Relaxed structures from a DFT study of the reaction MoH2Cp2* → MoH2(Cp)* + (Cp)* on Si-terminated tetragonal MoSi2(112) precovered with 3.0 (Cp) per nm²

They can include metastable forms and reference structures, such as a clean host or a free molecule. Learned potentials proposed many of the starting structures, and made any amorphous part.

A slab (C25H25Mo32Si80), relaxed in rev-vdW-DF2 with the first 64 atoms held:
162
Lattice="12.8556 0 0 -0.0108 12.8556 0 0 0 30" pbc="T T F"
Si 0.033 0.033 6
Si 6.461 0.033 6
Si 3.244 3.247 6
Si 9.672 3.247 6
Si 0.028 6.461 6
Si 6.456 6.461 6
Si 3.239 9.675 6
Si 9.667 9.675 6
Si 4.03 0.817 6.673
Si 10.458 0.817 6.673
Si 0.814 4.031 6.673
Si 7.242 4.031 6.673
Si 4.025 7.245 6.673
Si 10.453 7.245 6.673
Si 0.808 10.459 6.673
Si 7.236 10.459 6.673
Mo 1.63 1.631 7.321
Mo 8.058 1.631 7.321
Mo 4.841 4.845 7.321
Mo 11.269 4.845 7.321
Mo 1.624 8.059 7.321
Mo 8.052 8.059 7.321
Mo 4.836 11.273 7.321
Mo 11.263 11.273 7.321
Si 5.657 2.445 7.968
Si 12.085 2.445 7.968
Si 2.44 5.659 7.968
Si 8.868 5.659 7.968
Si 5.652 8.873 7.968
Si 12.079 8.873 7.968
Si 2.435 12.087 7.968
Si 8.863 12.087 7.968
Si 0.015 0.015 8.641
Si 6.443 0.015 8.641
Si 3.226 3.229 8.641
Si 9.654 3.229 8.641
Si 0.01 6.443 8.641
Si 6.438 6.443 8.641
Si 3.221 9.657 8.641
Si 9.649 9.657 8.641
Mo 4.042 0.829 9.289
Mo 10.47 0.829 9.289
Mo 0.826 4.043 9.289
Mo 7.253 4.043 9.289
Mo 4.037 7.257 9.289
Mo 10.465 7.257 9.289
Mo 0.82 10.471 9.289
Mo 7.248 10.471 9.289
Si 1.642 1.643 9.937
Si 8.069 1.643 9.937
Si 4.853 4.857 9.937
Si 11.281 4.857 9.937
Si 1.636 8.071 9.937
Si 8.064 8.071 9.937
Si 4.847 11.285 9.937
Si 11.275 11.285 9.937
Si 5.639 2.427 10.609
Si 12.066 2.427 10.609
Si 2.422 5.641 10.609
Si 8.85 5.641 10.609
Si 5.633 8.855 10.609
Si 12.061 8.855 10.609
Si 2.417 12.069 10.609
Si 8.845 12.069 10.609
Mo 0.015 0.014 11.246
Mo 9.658 3.229 11.24
Mo 3.232 9.657 11.245
Mo 9.653 9.668 11.248
Mo 6.449 0.015 11.255
Mo 3.224 3.224 11.257
Mo 0.006 6.449 11.265
Mo 6.439 6.451 11.266
Si 10.447 0.816 11.845
Si 0.8 10.451 11.84
Si 7.238 10.45 11.834
Si 4.024 0.817 11.859
Si 0.81 4.024 11.859
Si 7.234 4.032 11.866
Si 4.022 7.24 11.86
Si 10.453 7.237 11.863
Si 8.053 1.645 12.742
Si 4.828 11.29 12.741
Si 11.267 11.269 12.723
Si 1.63 1.635 12.767
Si 4.847 4.846 12.769
Si 11.279 4.853 12.762
Si 1.64 8.041 12.758
Si 8.066 8.06 12.762
Mo 5.629 2.421 13.136
Mo 12.049 2.411 13.145
Mo 2.418 5.622 13.129
Mo 8.847 5.631 13.136
Mo 2.401 12.049 13.146
Mo 5.617 8.839 13.176
Mo 12.041 8.835 13.171
Mo 8.814 12.047 13.186
Si 0.047 0.009 13.844
Si 3.259 3.245 13.848
Si 9.689 3.264 13.817
Si 3.261 9.635 13.84
Si 9.663 9.67 13.846
Si 6.422 0.069 13.855
Si 0.027 6.445 13.868
Si 6.484 6.424 13.869
Si 10.49 0.734 14.309
Si 0.854 10.345 14.294
Si 7.107 10.48 14.286
Si 0.815 3.97 14.449
Si 3.989 0.775 14.458
Si 7.338 3.871 14.474
Si 4.056 7.106 14.465
Si 10.327 7.257 14.476
H 1.606 7.626 16.258
H 4.038 11.163 16.266
C 3.906 0.58 16.423
H 0.512 2.551 16.387
C 0.689 3.641 16.384
C 7.382 3.638 16.42
C 3.824 7.136 16.403
C 10.275 7.513 16.45
H 8.052 8.006 16.437
H 6.899 2.649 16.476
H 11.39 4.375 16.541
H 2.827 0.699 16.621
H 3.727 6.059 16.621
C 9.069 8.351 16.619
C 4.472 12.086 16.644
C 2.578 7.906 16.66
H 9.52 2.965 16.82
H 10.239 6.481 16.825
C 11.393 8.389 16.839
C 12.417 4.464 16.894
H 5.594 4.97 16.898
H 12.435 8.081 16.853
C 8.726 3.677 17.041
C 9.466 9.616 16.985
C 4.825 1.491 17.132
H 2.859 3.679 17.067
C 6.636 4.728 17.097
C 10.903 9.637 17.119
H 8.811 10.474 17.137
H 4.69 2.567 17.21
C 1.859 4.097 17.168
H 5.908 7.558 17.214
C 4.864 7.858 17.171
C 5.646 12.221 17.332
H 11.494 10.516 17.377
C 2.878 8.971 17.459
C 5.864 0.763 17.642
H 6.323 11.411 17.602
C 0.046 5.332 17.83
C 4.294 8.935 17.781
H 2.177 9.732 17.804
C 8.765 4.695 17.948
C 1.467 5.099 18.005
C 7.472 5.354 17.975
H 6.717 1.161 18.192
H 12.327 6.087 18.365
H 4.804 9.667 18.405
H 9.615 4.961 18.577
H 7.22 6.202 18.612
H 2.109 5.657 18.686
